First-principles data

Crystal; Space group; System; Theory; Remark; Result
Cu3Au-type Ni3Pt; -; uniaxial [110] strain of +3%, laterally clamped; MEAM (force field); -; "E(ε) − E(0) 10.28 meV per atom; longitudinal stress in uniaxial tension (+) or compression (−) 8.707 GPa"
Ba2Ge2AsP3; #5; uniaxial [001] strain of -0.8%; DFT-r2SCAN; -; "E(ε) − E(0) 0.427 meV per atom; longitudinal stress in uniaxial tension (+) or compression (−) -0.617 GPa"
Y4CaSrO8; #38; (001) plane strained biaxially by -2.4%; PET-OMAD-S (machine-learned potential); -; "E(ε) − E(0) 12.41 meV per atom; ⟨σ_∥⟩ (tension positive) -5.984 GPa"
C4H6AuF6N2P; #205; uniaxial [110] strain of +1%; r2SCAN+D3(BJ); doubtful: the cell may not be fully relaxed; E(ε) − E(0) -0.043 meV per atom